| Formula | Symmetry | Case | Functional | Result |
|---|---|---|---|---|
| BaBr₆Ca₂ | P3̄1m, No. 162 | uniaxial strain ε = +1.2% along [0001] | DFT (PBEsol) | calculated minimum direct band gap 4.734 eV |
| Ca2La4CoNi3 | Cm | -2% biaxial strain in the (001) plane | DFT (r2SCAN) | electronic density of states near the Fermi level (within about 0.2 eV) 0.799 states/eV per atom; elastic strain energy 5.633 meV per atom; ⟨σ∥⟩ (tension positive) -1.580 GPa |